compound, case, method, remark, "infrared intensity gained (per cell, as that of one line of the same height) [km/mol]"
otherwise H-terminated Si(110), "gain peak (mostly the Si-H stretch of SiH2 bonded to Cl and Ge) in the infrared difference spectrum (after less before, reacting groups only, field normal to the surface, 20 cm-1 line width) of the step SiH2Cl2(g) → SiH2Cl* + Cl* (at two bonded surface atoms (bare Si and bare Ge)), simulation cell of 1.3 nm²", r2SCAN+rVV10, not checked against measurements; the product may have lower forms, 10
α-cristobalite SiO2(101) with 4.9 single silanols per nm², "gain peak (mostly the O-H stretch of OH bonded to C and Hf) in the infrared difference spectrum (after less before, reacting groups only, field normal to the surface, 20 cm-1 line width) of the step O-HfCl3* + glycol → O-HfCl2(OCH2CH2OH)* + HCl (earlier: HfCl4 binds at O-H and loses Cl as HCl), 1.6 nm² cell", r2SCAN+rVV10, not checked against measurements; the product may have lower forms, 15